Simulation summary

[r2SCAN+rVV10] Mg and Si co-doped wurtzite AlN (8.33% and 8.33% of cation sites, respectively), (0001) film at 0% biaxial strain, one quasi-random Al40Mg4Si4N48 cell, uniform polarization reversal through the layered hexagonal structure: cell volume per cation at the saddle point = 18.44 Å^3, c/a ratio at the transition state = 1.417, computed band gap (at the transition state) = 3.9 eV
[rev-vdW-DF2] the reaction Ir(EtCp)(chd)* + O* → Ir(EtCp)* + cyclo[CH(O)CHCH2CH2CHCH]* on Ir(111) precovered with 7.4 O per nm², 1.61 nm² cell, chd: 1,3-cyclohexadiene (remark: this method missed its lab check on clean surfaces' barriers; includes a transfer of charge that depends on the cell, and is probably overstated; an adsorbed state may be short-lived; DFT didn't follow the whole path): E_TS − E_IS, with the reactants adsorbed separately as the initial state = 1.39 eV
[PBE0-D3(BJ)/SMD//B3LYP-D4] Si(GeH3)3-H + H2O2 + NH3 in water, oxidation at the Si-H bond (cluster model of SiGe), 3 further explicit waters, etchant at 1 mol/L, its parts already together, multistep oxidation (remark: this method missed its lab check; the change with temperature is unreliable): log10 k (Eyring, per bond, k in s⁻¹, 80 °C, 1 M preassociated etchant) = -4.0
[r2SCAN ΔSCF on HSE06 geometries] Al2O3 on cation-terminated In0.5Ga0.5As(001), Al atom (bonded to 4 O at 1.71 to 1.80 Å; 1.8 Å from the defect's centre; 1.8 Å into the amorphous Al2O3 from the interface) at an O vacancy (charge 0; at the interface) in a stack (remark: atoms' shifts narrowly missed their lab check; one small model of the interface; the alloy is an ordered stand-in; includes a wider rearrangement of the stack; its carriers may lie in a trap of the stack's own; atoms move off their sites; the frozen core made Al's shifts 12% off in test molecules): core-level shift (CLS) of Al 2p from its mean binding energy inside the pristine (defect-free) amorphous Al2O3 = -0.17 eV
[PBE0-D4//rev-vdW-DF2] the sublimation 1/2 Mg2(thd)2(dmamp)2(s) → MgC17H33NO3(g), molecular crystal, space group P-1, 1 formula unit per primitive cell (remark: the same calculation in rev-vdW-DF2 missed its lab check on differences between like compounds): enthalpy change on sublimation at 298 K = 188.3 kJ/mol
[optB88-vdW//rev-vdW-DF2] Al(Me-amd)(C2H5)2 adsorbed on RuAl(100) with Al termination, Me-amd: N,N'-dimethylacetamidinate (remark: the same calculation in rev-vdW-DF2 missed its lab check on binding energies): harmonic ΔG_ads at 200 °C, 10 Pa = -0.20 eV, harmonic ΔG_ads at 300 °C, 10 Pa = 0.16 eV
[rev-vdW-DF2] O3 adsorbed on the MeCp-precovered Rh(211) surface (1.7 MeCp/nm²), 1.78 nm² cell (remark: this method missed its lab check on clean surfaces; an adsorbed state may be short-lived; it may split as it lands; the layer has a lower arrangement that the search missed): adsorption energy (negative values indicate binding) = -3.32 eV
[r2SCAN ΔSCF on r2SCAN+rVV10 geometries] amorphous InGaZnO4 bearing 6.9 OH groups per square nanometer, O atom (in C2H7OSn; bonded to H and Sn; accepting an H bond from O, donating an H bond to O) of the adsorbed product of the step O-SnMe3* + H2O → O-SnMe2(OH)* + CH4 (earlier: SnMe4 binds at O-H and loses Me as CH4), coverage 0.86 per nm² (remark: its lab check passed, but had no case like this; one small patch, and a learned potential made the glass; the surface is metastable, as it has a lower form; the product may have lower forms): E_B(O 1s) (adsorbate-free surface E_vac = 0, calibrated to one experimental line) = 536.11 eV, ΔBE(O 1s) vs. the substrate peak = 1.56 eV, initial-state O 1s chemical shift referenced to the substrate signal = 0.35 eV, final-state term of ΔE_B(O 1s) relative to the substrate peak = 1.21 eV
[PBEsol on r2SCAN geometries] molybdenum mononitride (MoN) (Pnma, no. 62), Ge impurity, rich limits set by the pure elements or spontaneous vacancies, ignoring other compounds (remark: the same calculation in r2SCAN missed its lab check; the perfect host can distort, which makes this less sure; this route is in doubt): Mo-rich equilibrium activation enthalpy of diffusion via V_Mo, with its most stable site as the zero of energy = 3.33 eV, N-rich equilibrium activation enthalpy of diffusion via V_Mo, with its most stable site as the zero of energy = 2.26 eV
[r²SCAN] magnesium oxide (MgO), Mg-site Rh (Rh_Mg), charge +1, atom: Mg with 6 O at 2.07 to 2.15 Å, 4.2 Å from the defect: QTAIM atomic charge of Mg in the ground state = 1.67 e, Bader charge difference Δq of Mg (defective minus pristine crystal) = 0.00 e
[B3LYP-D4/C-PCM with no outer waters] [Sr(C3H3O4)(H2O)6]⁺(aq), dodecahedral, singlet, ligand bound by 2 carboxyl O, protonated at carboxyl O; ligand, in any protonation state: malonate: minimum Sr–O_carboxyl bond distance = 2.656 Å, longest bonded Sr–O(carboxy) distance = 2.679 Å, shortest Sr–OH2 bond length = 2.587 Å, greatest strontium–oxygen bond length to an aqua ligand = 2.623 Å
[r2SCAN+rVV10] Si0.5Ge0.5(100)-(2×1) with the dangling bond of every dimer atom saturated by one Cl, surface Si atom (bonded to Cl, Si and 2 Ge, and to N of the adsorbate; 1.9 Å below the adsorbate-free surface's top heavy atom) beside intact adsorbed aniline, coverage 0.82 per nm² (remark: one random arrangement of the alloy): bonded Si–Cl distance = 2.19 Å, length of the Si–Si bond = 2.36 Å, smallest bond length d(Si–Ge) = 2.43 Å, maximum Si–Ge bond length = 2.62 Å, substrate–adsorbate bond distance d(Si–N) = 1.99 Å
[ωB97M-V//ωB97X-D3(BJ)] gaseous Mg(OH)(acac), name: (acetylacetonato)(hydroxo)magnesium: E(cation, optimized) − E(cation, neutral geometry) = -0.39 eV
[HSE06 on r2SCAN geometries] amorphous In-Ga-Zn oxide (In:Ga:Zn = 3:1:1), O atom (bonded to 3 In at 2.06 to 2.21 Å), defect-free, quenched sample 8 (remark: such values missed their lab check; a learned potential made the glass): oxygen-17 quadrupolar coupling C_Q = 3.58 MHz
[r2SCAN+rVV10] rs-Al0.67Sc0.33N with 8.33 cation% Ca and 8.33 cation% Ti, stress-free, one quasi-random Al24Sc16Ti4Ca4N48 cell: volume/cation = 19.98 Å^3
[PBEsol ΔSCF on r2SCAN+rVV10 geometries] amorphous SiO2 with 4.1 OH per nm², surface O atom (bonded to Si, and to Sn of the adsorbate; 0.1 Å above the adsorbate-free surface's top heavy atom; one of 2 alike) beside the adsorbed product of the step O-H* + O-SnCl3* → (O)2SnCl2* + HCl (earlier: SnCl4 binds at O-H and loses Cl as HCl), coverage 0.69 per nm² (remark: its lab check passed, but had no case like this; one small patch, and a learned potential made the glass; the surface is metastable, as it has a lower form; the product may have lower forms): E_B(O 1s) (adsorbate-free surface E_vac = 0, calibrated to one experimental line) = 537.64 eV, ΔBE(O 1s) vs. the substrate peak = -0.52 eV